{"formula": "methylated amorphous SiO2 with 2.8 Si-CH3/nm² and 1.4 OH/nm² (model of SiOCH)", "case": "full inhibitor layer of HCOOH (bound by HCOOH + OH* → CHO2* + H2O), in-plane cell area 1.45 nm², areal density of 1.4 molecules/nm²", "xc": "rev-vdW-DF2//r2SCAN+rVV10", "remark": "r2SCAN+rVV10 missed its lab check on layers' densities and losses; another form might fill its gaps; one patch of a glass that a learned potential made; the full layer is unfavourable at 200 °C and 100 Pa; the slab may have a lower form", "mean ΔE_rxn per molecule [eV]": 0.33, "energy change on re-adsorption of the most loosely bound inhibitor molecule [eV]": 0.55}
{"formula": "gaseous Co(SiF3)(CO)4", "case": "from the crystal with space group Cmce, 4 formula units per primitive cell", "xc": "rev-vdW-DF2", "permanent electric dipole moment (μ) [D]": 2.62, "lowest harmonic frequency ω_min [cm^-1]": 37, "average cobalt–carbon bond length [Å]": 1.787, "average cobalt–silicon bond length [Å]": 2.250}